orthorhombic La₂Rh₂Pd (1 0 0) surface (Immm), t_film = 4.6 Å by r2SCAN -> work function 2.97 eV
hexagonal Sc₄InGaN₂ (11-20) surface (P-6m2), t_film = 4.8 Å by HISS -> work function 3.16 eV
tetragonal HfVGe (1 0 0) surface (P4/nmm), t_film = 14.6 Å by r2SCAN+SOC -> work function 4.17 eV
AuAgIn, (001) film, about 9 Å thick by mBEEF -> work function 4.65 eV
rhombohedral Co₅NiCu (11-20) surface (R3m), t_film = 6.1 Å by PBEsol -> work function 4.60 eV
trigonal TiRhZn (11-20) surface (P-3m1), t_film = 4.3 Å by HSE06 -> work function 3.93 eV
tetragonal ScRu₂Ga₂ (1 0 0) surface (P4/mbm), t_film = 10.6 Å by r2SCAN -> work function 4.51 eV
CoNiSn4 (R-3m), (11-20) surface, 6.5 Å film by r2SCAN -> work function 4.49 eV